{"formula": "ordered In0.5Al0.5Sb", "sg": "P3m1", "xc": "PET-OMAD-S (machine-learned potential)", "shear modulus (Hill average) [GPa]": 22.27, "Young's modulus (Hill average) [GPa]": 57.53, "elastic constant C11 [GPa]": 76.02, "elastic constant C12 [GPa]": 33.56, "elastic constant C13 [GPa]": 26.32, "elastic constant C33 [GPa]": 90.56}
{"formula": "Bi2NaO6Ta", "sg": "R3", "xc": "DFT (PBEsol)", "shear modulus (Hill average) [GPa]": 29.15, "Young's modulus (Hill average) [GPa]": 77.06, "elastic constant C11 [GPa]": 145.1, "elastic constant C12 [GPa]": 100.5, "elastic constant C13 [GPa]": 33.97}
{"formula": "ordered Cd0.2Hg0.4Zn0.4S", "sg": "I-4m2", "xc": "Stillinger-Weber (force field)", "shear modulus (Hill average) [GPa]": 25.02, "Young's modulus (Hill average) [GPa]": 67.38, "elastic constant C11 [GPa]": 124.5, "elastic constant C12 [GPa]": 45.08, "elastic constant C13 [GPa]": 55.56, "elastic constant C33 [GPa]": 98.49}
{"formula": "AgCaInZn", "sg": "F-43m", "xc": "PET-OMAD-S (machine-learned potential)", "shear modulus (Hill average) [GPa]": 20.74, "Young's modulus (Hill average) [GPa]": 55.31, "elastic constant C11 [GPa]": 69.85, "elastic constant C12 [GPa]": 48.28, "elastic constant C44 [GPa]": 32.06, "Poisson's ratio (Hill average)": 0.334}